DFT results

crystal  symmetry  system  functional  result
Al3Ni2  R-3m  (10-11) surface, 7.1 Å film  PBEsol  average nearest-neighbor distance ⟨dNN⟩ 2.390 Å; geometric slab thickness excluding atomic radii 6.138 Å; minimum distance between any two atoms 2.330 Å
Mg6HgSn  P4/mmm, #123  -  PBE  electronic density of states near the Fermi level (within about 0.4 eV) 0.391 states/eV per atom